First-principles data

According to PBEsol, a (110) slab of lautite (AsCuS) (5.3 Å thick layer) has a specific surface energy of 0.46 J/m^2.
According to vdW-DF-cx, a (110) slab of CrIrMnSi (space group F-43m) (4.1 Å thick layer) (remark: doubtful: it includes the strain energy of another functional's geometry) has a specific surface energy of 2.99 J/m^2.
According to r2SCAN, a (100) slab of MgSe3Zn2 (space group I-4m2) (6.1 Å thick layer) has a specific surface energy of 0.49 J/m^2.
At the r2SCAN+SOC level, a (11-20) slab of N2Sc2Zr (space group R-3m) (9.6 Å thick layer) (remark: doubtful: it includes the strain energy of another functional's geometry) shows a specific surface energy of 2.16 J/m^2.
At the r2SCAN level, a (100) slab of orthorhombic gadolinium chromite (11.0 Å thick layer) (remark: not the ground state) shows a specific surface energy of 1.66 J/m^2.
According to HSEsol, the (110) surface of WMoSi2 (space group P4mm) (11.2 Å film) (remark: doubtful: it includes the strain energy of another functional's geometry) has a specific surface energy of 2.68 J/m^2.
At the MACE-MPA-0 (machine-learned potential) level, a (001) slab of cobalt diselenide (space group C2/m) (8.0 Å thick layer) shows a specific surface energy of 0.73 J/m^2.
At the PET-OMat-S (machine-learned potential) level, a (11-20) slab of La2NiO6Ti (space group R-3) (5.6 Å thick layer) (remark: not the ground state) shows a specific surface energy of 0.84 J/m^2.